DFT results

[DFT-r2SCAN] CdS (space group No. 186), wurtzite, uniaxial tension along [21̄1̄0], all other stress components relaxed: tensile modulus at low strain = 49 GPa
[LC-ωPBE-D3(BJ)/SMD//B3LYP-D4] reaction of H₂O₂ with GeF₂(OH)(SiH₃) in water to give H₂O and GeF₂(OH)(OSiH₃), 1 mol dm⁻³ in pure water, undissociated forms, no explicit solvent (remark: checked against only a few measurements): ΔG of reaction (25 °C) = -413.6 kJ/mol
[PW6B95-D3(BJ)//ωB97X-D3(BJ)] the reactant complex of the gas-phase protolysis Ta(CH3O)2(NH2)3 + NH3 → Ta(CH3O)(NH2)4 + CH3OH, singlet (remark: not checked against measurements): enthalpy relative to the separated reactants at 298 K = -19.7 kJ/mol
[LAK on r2SCAN geometries] amorphous oxide of Ga and Zn in the atomic ratio 2:1, H atom (neighbours Ga at 1.72 Å (which has 3 O), Ga at 1.74 Å (4 O); nearest O at 2.69 and 2.82 Å) at an O vacancy holding one H (charge 0; as H on metal; the missing O was bonded to 2 Ga and 1 Zn; nearest metals Ga at 1.8 Å, Ga at 1.9 Å, Zn at 3.3 Å, Ga at 3.3 Å and Ga at 3.3 Å) (remark: a learned potential made the glass; the structure isn't a minimum in HSE06; it may ionize in a larger cell; this form is never the stable one in HSE06): s-projected atomic spin population (PAW sphere) = 0.003 electrons
[DFT-r2SCAN] a-In–Ga–Zn–O with cation ratio In:Ga:Zn = 1:4:1, O atom (bonded to 1 In, 2 Ga and 1 Zn; 3.02 Å from the defect) at an O vacancy (charge 0; the missing O was bonded to 1 In and 2 Ga; nearest metals In at 1.2 Å, Ga at 1.6 Å, Ga at 3.2 Å, Ga at 3.3 Å and Ga at 3.4 Å) (remark: not checked against measurements; a learned potential made the glass; includes a lasting rearrangement of the glass; with the core hole its sign may differ): O 1s binding energy shift in the initial-state approximation, relative to the O mean in the pristine film = 0.34 eV, defect-induced initial-state shift in the O 1s binding energy of the same atom = -0.07 eV
[HSE06 on r2SCAN geometries] amorphous oxide of In and Ga in the atomic ratio 2:1, O atom (bonded to 3 In and 1 Ga; 3.75 Å from the defect) at an O vacancy holding one H (charge -1; as H on metal; the missing O was bonded to 3 In and 1 Ga; nearest metals In at 1.9 Å, Ga at 2.1 Å, In at 2.1 Å, In at 2.6 Å and In at 3.3 Å) (remark: such values missed their lab check; a learned potential made the glass; the structure isn't a minimum in HSE06; it may ionize in a larger cell; metals trap two of the electrons, and in HSE06 such forms are almost never as stable as charge +1): C_Q(¹⁷O) = 2.37 MHz
[DFT-r2SCAN] Si-centred dangling bond with mixed Si₂Ge back-bonding in HfO₂/SiO₂/Si₀.₇₅Ge₀.₂₅(001) strained to Si, 0.4 Å into the Si0.75Ge0.25 from interface 1, the upper (001) face of Si0.75Ge0.25 against SiO2, total charge 0, reaction: Si• + H2 → Si-H + H (remark: one path at one site in one model; the same calculation in HSE06 missed its lab check): reaction energy ΔEr with non-interacting reactants and non-interacting products = 1.20 eV
[rev-vdW-DF2] Cu(CF3C(O)CC(CF3)O)(vtms) adsorbed on Al/Cu-terminated η2-CuAl(001) (axes b < c < a), vtms: vinyltrimethylsilane, SiC5H12 (remark: this method missed its lab check): ΔEf relative to Cu(s), CH₄(g), SiH₄(g), H₂O(g), HF(g) and H₂(g) = 10.50 eV